DFT results

Formula	Symmetry	System	Theory	Remark	Result
amorphous InGaZnO4 with 6.9 OH per nm²	-	band of the Ga-F stretch of F bonded to Ga and W (mixed with the Zn-O stretch of OH bonded to two Zn; one mode per cell) at the reacting site after the step O-H* + WF6 → O-WF5* + HF, 1.2 nm² cell	rev-vdW-DF2	such values missed their lab check in r2SCAN+rVV10; one small patch, and a learned potential made the glass; the product may have lower forms; less sure, as it couples to atoms that were held	harmonic frequency 449 1/cm
SiO2(101) (α-cristobalite) with a surface hydroxyl density of 4.9 nm⁻² in the form of single silanols	-	etch step (*O)3SiF + HF(g) + NH3(g) → (*O)2SiF2 + *OH + NH3(g) (HF breaking the Si-O back bond, with NH3 as the proton's relay), surface unit cell of 1.63 nm²	RPBE//r2SCAN+rVV10	r2SCAN+rVV10 missed its lab check on barriers	Ea from the adsorbed state 1.43 eV; energy of the TS referenced to the separated reactants 0.43 eV; reverse barrier from the adsorbed products 0.15 eV
ZnF2 (110)	-	ligand transfer F* + SiCl2(CH3)2 → Cl* + SiFCl(CH3)2, which hands Cl to a top Zn atom (originally bonded to 5 F), surface unit cell of 1.65 nm²	rev-vdW-DF2//r2SCAN+rVV10	r2SCAN+rVV10 missed its lab check on barriers; a more strongly bound state lies off this path	maximum energy climb along the path through desorption, from any state to a later one 0.81 eV
C	Fd-3m	Sn–C complex (Sn_C–C_i), charge +1, Cs symmetry, local vibrational mode: the 3rd highest of 4 found about its light atoms, mostly of atoms other than the defect's C	RPBE at r2SCAN's lattice	the defect has a further local mode, which wasn't calculated	harmonic vibrational frequency 1413 1/cm
silicon monovacancy near the interface of HfO2 with the (001) face of silicon	-	depth 3.1 Å in the Si, upper (001) face against HfO2, interface 1	HSE06	one site in one model; a metastable level; this method missed its lab check	-1/-2 trap level above the silicon valence band edge 0.94 eV
BN	F-43m	Sc-for-B substitution	r2SCAN	-	d_min(Sc–N), q = +1 1.87 Å; distance of the Sc atom from the lattice site, charge +1 0.12 Å
pristine β-Ga2O3(010)	-	surface O atom (bonded to 2 Ga, and to Mo of the adsorbate; 0.2 Å below the adsorbate-free surface's top heavy atom) beside reacted MoF6 (split into F4Mo (on Ga and O) and 2 × F (on Ga)), coverage = 0.73/nm2	r2SCAN+rVV10	the surface is metastable, as it has a lower form; other products may be lower	d_min(O–Ga) 1.97 Å; largest bonded O–Ga distance 2.26 Å; d(O–Mo_ads) 1.81 Å
ZnO	-	Rh-for-Zn substitution, charge 0, spin 3/2, about C3v symmetry, nucleus: O with 3 Zn at 1.96 Å and 1 Rh at 2.14 Å, 2.14 Å from the atom with the most spin	r2SCAN on HSE06 geometries	-	electric quadrupole interaction constant eQV_zz/h of O-17 -0.29 MHz; ∫(ρ↑ − ρ↓) dV over the atom's Voronoi cell 0.144 electrons
reaction chd* → cyclo[CH2CHCHCHCHCH]* + H* on Ru(0001) precovered with 0.6 cymene per nm²	-	1.59 nm² cell, chd: 1,3-cyclohexadiene, cymene: p-cymene	r2SCAN+rVV10//rev-vdW-DF2	the same calculation in rev-vdW-DF2 missed its lab check on clean surfaces' barriers; the top lies below the separated reactants or products	activation energy (Ea) relative to the adsorbed reactant state -0.04 eV
amorphous indium gallium oxide with an atomic In:Ga ratio of 2:1	-	O atom (bonded to 2 In and 2 Ga; 2.88 Å from the defect) at an O vacancy holding one H (charge +1; as H on metal; the missing O was bonded to 2 In and 2 Ga; nearest metals In at 1.9 Å, Ga at 2.0 Å, In at 2.1 Å, Ga at 2.9 Å and Ga at 3.6 Å)	r2SCAN	not checked against measurements; a learned potential made the glass; includes a lasting rearrangement of the glass; without the cell's charged background, about 0.2 eV higher per unit of positive charge; with the core hole its sign may differ	initial-state O 1s core-level binding energy shift relative to the O average in the defect-free film 0.72 eV; O 1s binding energy shift without final-state effects, relative to the same atom in the absence of the defect -0.06 eV
HfO2	Pca21	Lu on Hf's site, charge +1, spin 1, about C1 symmetry, nucleus: O with 2 Hf at 2.02 to 2.13 Å and 1 Lu at 2.39 Å, 2.96 Å from the atom with the most spin	r2SCAN on HSE06 geometries	a lower, rearranged state exists; the electron may be partly the host's own	electric quadrupole interaction constant eQV_zz/h of O-17 -6.13 MHz; ∫(ρ↑ − ρ↓) dV over the atom's Voronoi cell 0.385 electrons
AlN (P63mc) with Sn on 1.39% of the Al sites (6.7×10²⁰ cm⁻³)	-	periodic array of neutral dopants, at the undoped r2SCAN lattice, no spin-orbit coupling	TASK on r2SCAN geometries	not checked against measurements	calculated mean energy of the minority-spin Sn s level in the gap (above the valence band edge) 4.97 eV; calculated bottom of the minority-spin Sn s level in the gap (above the valence band edge) 4.85 eV; calculated top of the minority-spin Sn s level in the gap (above the valence band edge) 5.01 eV; filling of the minority-spin Sn s level in the gap 0.0 %; share on Sn of the minority-spin Sn s level in the gap 31 %
AlHCl on the Al-terminated (10-11) surface of Ni2Al3	-	-	rev-vdW-DF2	-	shortest adsorbate-surface Al-Al bond length 2.68 Å; shortest H-Al distance (adsorbate H, surface Al) 1.73 Å; Al–Cl bond distance in the adsorbate 2.14 Å; Al–H bond distance in the adsorbate 1.75 Å
aqueous oxidation of the Si-H bond of Si-H on the dimer of a nine-atom cage cut from Si(100) and capped with H (a cluster model of silicon) by H2SO5	-	3 extra explicit H2O, preassociated etchant at 1 mol/L, concerted oxidation	LC-ωPBE-D3(BJ)/SMD//B3LYP-D4	this method missed its lab check; the change with temperature is unreliable; B3LYP-D4 and ωB97M-V disagree, so the saddle may be misplaced	log10 of the Eyring rate constant per bond (s⁻¹) at 80 °C and 1 M preassociated etchant -11.0; log10 of the Eyring rate constant per bond (s⁻¹) at 130 °C and 1 M preassociated etchant -9.1
interstitial H in a non-crystalline In-Sn-Zn mixed oxide (In:Sn:Zn = 3:1:2 by moles of metal)	-	mean for O sites with a first coordination shell of 1 In, 1 Sn and 2 Zn	r2SCAN	a learned potential made the glass; not checked against measurements	energy relative to the mean O site, charge state +1 0.03 eV
amorphous indium zinc oxide with an atomic In:Zn ratio of 1:2	-	Zn atom (bonded to 4 O; 2.79 Å from the defect) at interstitial H (charge +1; as a hydroxyl; nearest metals Zn at 2.4 Å, Zn at 2.5 Å, Zn at 2.6 Å, Zn at 2.7 Å and In at 2.7 Å)	r2SCAN	such values missed their lab check; a learned potential made the glass	⁶⁷Zn quadrupole coupling constant (C_Q) -11.7 MHz; electric field gradient asymmetry parameter 0.65
interstitial H in a non-crystalline In-Al-Zn mixed oxide (In:Al:Zn = 3:1:2 by moles of metal)	-	per-site values, averaged	HISS	a learned potential made the glass; not checked against measurements; leaves out levels buried in the valence band, so may be too shallow; some of its traps are shallow in r2SCAN, and may ionise in a larger cell	filled defect level Ed − E_CBM (Kohn-Sham), charge -1, as a hydroxyl beside two trapped electrons -1.16 eV
the transition state of the gas-phase ligand exchange ReCl5 + Zn(C2H5)2 → Re(C2H5)Cl4 + Zn(C2H5)Cl	-	triplet path	ωB97X-V	-	forming Zn–Cl bond length 3.02 Å; Zn–Cl Mayer bond order (forming bond) 0.08
SiH3(NMe2) adsorbed on fluorinated bixbyite Y2O3(111), with 9.3 F per nm²	-	molecular adsorbate, areal density 0.52 nm⁻²	HSE06-D3//r2SCAN+rVV10	not checked against measurements; one of several forms of this termination	ΔE_ads (negative means binding) -1.25 eV
GaN(0001) with θ(OH) = 0.75 and θ(H2O) = 0.25 per top-layer Ga atom	-	reaction O-H* + Si2Cl6 → O-Si(SiCl3)Cl2* + HCl (first ligand exchange; SiCl3 = trichlorosilyl), surface cell area 1.05 nm²	r2SCAN+rVV10	this method missed its lab check on barriers; a more strongly bound state lies off this path; other bonds change too; the polar slab has an unscreened field	Ea from the adsorbed state 0.70 eV
bare (110)-oriented molybdenum surface	-	surface Mo atom (bonded to 10 Mo, and to Hf of the adsorbate; 0.1 Å below the adsorbate-free surface's top heavy atom) beside intact adsorbed Hf(OtBu)4, coverage = 0.65/nm2	r2SCAN+rVV10	-	lower end of the Mo–Mo bond-length range 2.63 Å; longest Mo–Mo bond 3.27 Å; d(Mo–Hf_ads) 2.78 Å
Ir self-diffusion along the coincidence interface of Ir(111) with bcc Ta(110)	-	6:5 lattice match, 19.5° rotation, strains of 0.8% and -1.3% in Ta	r2SCAN	this method missed its lab check; an idealized interface; metastable, as the host can rebuild around the defect; the defect probably lies lower away from the interface; may depend on the cell's width	activation energy difference relative to bulk diffusion, along the easiest direction -1.42 eV
clean (110) surface of GaSb	-	reaction NH3(g) → NH2* + H* (dissociative adsorption; NH2 goes to the Ga atom and H to the Sb atom) at two bonded surface atoms (bare Ga and bare Sb), surface cell area 1.58 nm²	RPBE//r2SCAN+rVV10	not checked against measurements	adsorption energy of the reactant before it reacts (negative values mean binding) -0.63 eV; E_rxn (product vs. separated reactants) 0.80 eV
CH3CH(CH3)CH3* → CH3CH(CH2)CH3* + H* on the Al-terminated NiAl(100) surface	-	-	rev-vdW-DF2	not checked against measurements	reaction energy relative to isolated adsorbed species, without coadsorbate interactions -0.56 eV